{"formula": "TiVAl6", "sg": "P4/mmm", "xc": "r2SCAN", "mass density [g cm⁻³]": 3.599, "⟨dNN⟩ [Å]": 2.673, "cell parameter a [Å]": 3.781, "length of lattice vector c [Å]": 8.417, "mean distance between the titanium site and the 12 closest atoms [Å]": 2.798}